Computed values

a Cu3Ni8(100) slab (#12) (film 11.3 angstroms in thickness) was studied in DFT-r2SCAN (remark: doubtful), where its E_vac − EF equals 4.64 eV. copper pyroarsenate (#15) was studied in PBEsol+D3(BJ) (remark: not the ground state; doubtful: the moment doesn't fit the electron count, so bands are partly filled on this k-mesh), where its calculated largest spacing between adjacent energy levels near the Fermi level equals 0.743 eV and its calculated HOMO-LUMO energy gap ΔEHL equals 0.000 eV. a Cu7Pd2(11-20) slab (#162) (film 4.5 angstroms in thickness) was studied in DFT (LDA) (remark: doubtful), where its density of states N(E) averaged over approximately EF ± 0.2 eV equals 0.285 states/eV per atom. Within optB86b-vdW, a sheet of PtVMoSe6 is found to have an E_vac − EF of 5.53 eV. Within DFT-r2SCAN, Zn2SnSiAs4 (I-42m) (remark: doubtful) is found to have a CBM effective mass of 0.15 m0. Within AM05, Hg substituting for Au in Sr2Pt3AuSi4 (P-4m2) (1 in 4) is found to have a density of states N(E) averaged over approximately EF ± 0.4 eV of 0.417 states/eV per atom. Within MS0, the point defect Bi_Sb in ordered ZnSiAs1.5Sb0.5 (#5) (sublattice concentration 1/4) (remark: doubtful: it includes the strain energy of another functional's geometry) is found to have a substitution energy of 0.58 eV. The (10-10) surface of Sc4RhPd2Ag (R-3m) (5.3 Å film) was studied in r2SCAN+D3(BJ), where its density of states N(E) averaged over approximately EF ± 0.2 eV equals 0.733 states/eV per atom. ordered Cd0.25Hg0.75S0.5Te0.25Se0.25 (#38) was studied in PET-MAD-S 1.6 (machine-learned potential), where its B0 equals 48 GPa. AuSbYb (#186) was studied in DFT-PBEsol (remark: doubtful: the average over energy may be far from the value at the Fermi level itself, and can even change the other way), where its density of states N(E) averaged over approximately EF ± 0.2 eV equals 0.484 states/eV per atom. ordered Mg0.125Cd0.625Hg0.25Se (#8) was studied in PET-OMAD-S (machine-learned potential), where its B0 equals 50 GPa. a CsLaTe2(11-20) slab (#166) (film 11.7 angstroms in thickness) was studied in DFT-r2SCAN, where its valence band maximum below the vacuum level equals 4.23 eV. The point defect S_C (next to 6 W) in C2N3Ti2W3 (#156) (sublattice concentration 1/8) was studied in DFT-r2SCAN, where its unit-cell parameter a equals 2.922 angstrom, its lattice constant c equals 14.12 angstrom, its mean dopant–neighbour distance over the 6 closest atoms equals 2.294 angstrom and its change in cell volume per atom equals 2.003 %. Within EAM (force field), a CoPtZr4(101) slab (#124) (film 6.2 angstroms in thickness) is found to have a surface energy of 1.71 J m-2. a Ca3Hf2N6Ta(100) slab (#12) (film 20.8 angstroms in thickness) was studied in DFT-r2SCAN (remark: doubtful), where its E_vac − EF equals 1.66 eV. a CsGaHg2Te4(001) slab (#23) (film 18.9 angstroms in thickness) was studied in DFT-HSE06, where its electron affinity (EA) equals 3.62 eV. The (010) surface of SrCuCo2F8 (Cmmm) (7.2 Å film) was studied in r2SCAN+rVV10, where its total magnetic moment per atom equals 0.58 μB per atom. Within r2SCAN+rVV10, Cd substituting for In in InAsS4 (I-4) (1 in 5) (remark: doubtful: it includes the strain energy of another functional's geometry) is found to have a substitution energy of 1.61 eV. An isolated sheet of PtSe8SnV2 (#12) (2L) was studied in DFT (LDA) (remark: doubtful: the cells may differ in a second way, such as a distortion that only some of them made, so their differences needn't come from the stated change), where its E_vac − EF equals 5.46 eV. Within r2SCAN+SOC, Bi4PdRh (#123) is found to have a density of states N(E) averaged over approximately EF ± 0.4 eV of 0.550 states/eV per atom. C2HfTaV (#160) was studied in rMS-RPBEl, where its density of states N(E) averaged over approximately EF ± 0.4 eV equals 0.439 states/eV per atom. Pd3Pt3W2 (#21) was studied in LDA (VWN), where its calculated band gap equals 0.00 eV. An isolated sheet of ordered Sn0.5Ge0.5Bi2Te4 (#10) (1 monolayer) was studied in DFT-HSE06, where its calculated band gap equals 1.02 eV. Within DFT-PBEsol, the point defect Ag_Al (6-fold site) in θ-alumina (sublattice concentration 1/12) is found to have a total spin magnetic moment of the cell of 2 μ_B and a largest single-site spin moment (m_max) of 0.744 μ_B.